First-principles data

| Compound | Symmetry | Case | Functional | Remark | net μ_spin per cell [Bohr magnetons] | max. atomic spin moment m_s [Bohr magnetons] |
|---|---|---|---|---|---|---|
| barium zirconate (BaZrO3) | I4/mcm, No. 140 | neutral V_Zr, 30-atom cell | DFT (LDA) | - | 3.987 | 0.482 |
| AlGa3N4 | P3m1 | neutral N vacancy (site 3 of 4), 32-atom cell | DFT (r2SCAN) | doubtful | 0.188 | 0.009 |
| GaAl2N3 | Cmc21, No. 36 | Hg_Ga, 1 in 4 | vdW-DF-C09 | doubtful: a missing or small moment may come from starting with too little spin, or none | 0.000 | 0.000 |
| NaMgBO3 | C2/c, No. 15 | Ge_B, 16.7% Ge | DFT (r2SCAN) | - | 1 | 0.330 |
| In3Al2P5 | Imm2 | neutral P vacancy (site 1 of 3), 30-atom cell | DFT (PBEsol) | doubtful: the moment doesn't fit the electron count, so bands are partly filled on this k-mesh | 0.885 | 0.079 |
| alpha-BeCl2 | Ibam | Te substituting for Cl, 12.5% Te | DFT (LDA) | - | 1 | 0.369 |
| ScGaAl2N4 | Pm, No. 6 | Cd_Ga, 1 in 4 | DFT (PBEsol) | - | 1 | 0.120 |
| cubic lithium sulfide | - | Cl_S, 5% Cl | revTPSS | doubtful | 0.001 | 0.000 |
| Mg3CdZn2O6 | P3m1, No. 156 | neutral V_Mg (site 2 of 3), 36-atom cell | WC | - | 1.999 | 0.268 |
| greenockite (cadmium sulphide) | - | Sb_S, 1 in 18 | DFT (PBEsol) | doubtful: the moment doesn't fit the electron count, so bands are partly filled on this k-mesh | 0.842 | 0.174 |
| GaAlN2 | P3m1, No. 156 | neutral V_Ga, 36-atom cell | DFT (LDA) | - | 3 | 0.661 |
| β-silicon nitride | P63/m, No. 176 | C_N (site 2 of 2), 6.25% C | DFT (LDA) | doubtful | 0.500 | 0.323 |